First-principles data

HSE06 predicts that a near-interfacial germanium vacancy in a SiO2/Si0.5Ge0.5 heterostructure ((001) orientation, Si0.5Ge0.5 strained to match Si) (depth in Si0.5Ge0.5 = 2.0 Å relative to interface 2, first-shell neighbours 1×Ge, 3×Si) (remark: one site in one model; one charge is only metastable; a nearby site is lower; a lower state of another sort isn't counted; the defect moves or rebonds away from this site; includes a wider rearrangement of the stack; not converged with the cell's size; this method missed its lab check) has a vertical transition level relative to the valence band maximum of Si0.5Ge0.5, q = -2 → -1 of 0.40 eV, an E_relax after vertical transition (-2 → -1) of 0.41 eV and a configuration-coordinate difference ΔQ between the -1 and -2 charge states of 3.1 amu^½ Å.